First-principles data

## Ca2Zn2S3Se (P3m1)
DFT (PBEsol) results
electron effective mass: 0.18 electron masses